First-principles data

reduced-density amorphous InGaZnO4 (ρ = 5.24 g cm⁻³), In atom (bonded to 5 O at 2.02 to 2.26 Å), undefected host, quenched structure no. 6 by r²SCAN with semicore states (remark: such values missed their lab check, which had only other elements; a learned potential made the glass) => quadrupole coupling C_Q of ¹¹⁵In -361 MHz
amorphous 2:1:2 indium-gallium-zinc oxide, In atom (bonded to 6 O at 2.08 to 2.34 Å), undefected host, quenched structure no. 2 by LAK on r²SCAN geometries (remark: such values missed their lab check, which had only other elements; a learned potential made the glass) => quadrupole coupling C_Q of ¹¹⁵In 199 MHz